Task: estimate the RPBE result for MeSH adsorbed on Ru(0001), with a quarter layer of O in hcp hollows (2×2) (coverage 0.99 × 10¹⁴ cm⁻², molecular state).
Answer: length of the shortest adsorbate-to-surface S-Ru bond 2.46 Å